monoclinic hafnium oxide, W$_{\mathrm{i}}$ center, total magnetization (μB): 1 for q = +3, 0 for q = +2 by r²SCAN => total mass-weighted distortion ΔQ (+3/+2) 2.53 amu^½ Å, largest single-atom relaxation between charge states +3 and +2 0.11 Å
wurtzite aluminum nitride (space group P6$_{3}$mc), Zn$_{\mathrm{Al}}$–H$_{\mathrm{i}}$, total magnetization (μB): 1 for q = -1, 0 for q = -2 by HISS (remark: one charge is never the lowest (negative U); the pair isn't bound at some charges) => total mass-weighted distortion ΔQ (-1/-2) 1.57 amu^½ Å, largest single-atom relaxation between charge states -1 and -2 0.31 Å
diamond cubic silicon, Se$_{\mathrm{Si}}$–Ni$_{\mathrm{i}}$, total magnetization (μB): 1 for q = +1, 0 for q = 0 by DD-r²SCAN => total mass-weighted distortion ΔQ (+1/0) 1.36 amu^½ Å, largest single-atom relaxation between charge states +1 and 0 0.12 Å
alpha-Al2O3 (space group R-3c), Pt on Al's site, net spin 0 μB at charge +1 and 1 μB at charge 0 by HISS => total mass-weighted distortion ΔQ (+1/0) 1.69 amu^½ Å, largest single-atom relaxation between charge states +1 and 0 0.20 Å
3C-silicon carbide, C$_{\mathrm{i}}$ center, total magnetization (μB): 1 for q = +1, 2 for q = 0 by HISS (remark: the spin is unsure) => total mass-weighted distortion ΔQ (+1/0) 1.00 amu^½ Å, largest single-atom relaxation between charge states +1 and 0 0.07 Å
alpha-quartz SiO2 (space group P3221), F on O's site next to Mg on Si's site, net spin 1 μB at charge 0 and 0 μB at charge -1 by HSE => total mass-weighted distortion ΔQ (0/-1) 4.33 amu^½ Å, largest single-atom relaxation between charge states 0 and -1 0.44 Å
monoclinic zirconia (space group P2$_{1}$/c), Ni$_{\mathrm{Zr}}$ center, total magnetization (μB): 2 for q = -2, 1 for q = -3 by HISS => total mass-weighted distortion ΔQ (-2/-3) 7.45 amu^½ Å, largest single-atom relaxation between charge states -2 and -3 0.90 Å